Computed values

alpha-molybdenum(VI) oxide in Pnma, 2D slab, 1-layer; vdW-DF-C09; computed band gap: 1.4 eV [experiment: bulk MoO3 (α, Pnma): band gap 3.1 eV]
ordered Sn0.4Ge0.6 in Cm, Al-for-Ge substitution (site 6 of 6), 1 out of 18; PET-OMat-S (machine-learned potential); substitutional energy: 0.2 eV
In5GaSe4S2 in Cm, 2D slab, 2-layer; HSE06@PBE; computed band gap: 1.8 eV
Li2TaNbO6 in Amm2, (010) surface, 6.6 Å film; DFT (PBE); computed band gap: 4.0 eV
ordered Zr0.5Ti0.5O2 in I-4m2, (100) surface, 5.9 Å thin film; DFT-LDA; ionization energy: 7.0 eV
orthorhombic chromium monoboride, C-for-B substitution, 1 out of 12; r2SCAN meta-GGA; electronic density of states near the Fermi level (within about 0.4 eV): 0.629 states/eV per atom
Ti2ZnSn in Pmmm, neutral vacancy on the Ti sublattice, supercell size: 32 atoms; DFT (PBEsol); average outward relaxation of the first-neighbor shell around the defect: -0.032 Å; largest host-atom relaxation distance: 0.110 Å
zirconium ditelluride (ZrTe2) in P-3m1, 2D slab, 4-layer; DFT-LDA; energy of cleavage: 0.3 J m-2
WSiGe in P3212, (0001) surface, 6.7 Å thin film; r2SCAN meta-GGA; E_vac − EF: 4.4 eV
ordered MnGa0.5Al0.5 in Pmmm, (110) surface, 8.7 Å thin film; r2SCAN meta-GGA (remark: doubtful); spin polarisation in the vicinity of the Fermi level: -24.15 %
ZrSiC2 in P3m1, Nb-for-Zr substitution (site 1 of 3), 16.7% Nb substitution; r2SCAN meta-GGA (remark: doubtful: the moment doesn't fit the electron count, so bands are partly filled on this k-mesh); total spin moment ms of the cell: 0.594 μ_B; largest on-site spin moment: 0.132 μ_B
indium antimonide (InSb), thin film exposing the (100) face, t ≈ 12 Å, outermost Sb atoms replaced with N; RPBE; E_vac − EF: 4.5 eV
ordered SnS1.5Se0.5 in Pmc21, 2D slab, 2-layer; PET-MAD-S 1.6+D3(BJ) (machine-learned potential); energy of cleavage: 0.3 J m-2
ordered W0.5Mo0.5Te2 in C2/m, 2D slab, 2-layer; rev-vdW-DF2; EA: 4.0 eV
antimony tribromide (SbBr3) in R-3, 2D slab, 1-layer; r²SCAN+D4; ionization energy: 7.1 eV
ordered MgAl0.5In0.5 in P2/m; DFT-LDA; atomic volume: 20 A^3/atom
Ti2PtZn in P4mm; DFT (PBE); E_form: -0.5 eV per atom
L12 MnNi3 in Pm-3m, (111) surface, 8.2 Å thin film; DFT (PBE); E_vac − EF: 4.8 eV
W2GeSi3 in Pm, neutral Si-on-W antisite (next to 2 Ge and 8 Si), 24-atom cell, from the pure elements; SevenNet-l3i5 (machine-learned potential); ΔEf: 3.5 eV
CoNiIrSi6 in Imm2; DFT-LDA (remark: doubtful: it includes the strain energy of another functional's geometry); E_form: -0.6 eV per atom
TaAl, thin film exposing the (110) face, approx. thickness: 12 Å, orientation: {100} (parent cubic basis), substitution: In for outermost Al; DFT-LDA; E_vac − EF: 4.3 eV
Hf2Pd in I4/mmm, (110) surface, 9.2 Å thin film; r2SCAN meta-GGA; E_vac − EF: 4.0 eV
Sc3BiS2Se2Te2, 2D slab; HSE06 hybrid DFT (remark: doubtful); ionization energy: 6.1 eV
ordered InAs0.8Sb0.2 in R3m, (11-20) surface, 4.4 Å thin film; DFT (PBEsol); mean NN distance: 2.612 Å; slab thickness d between the centres of the outermost atoms: 3.197 Å; separation of the closest pair of atoms: 2.587 Å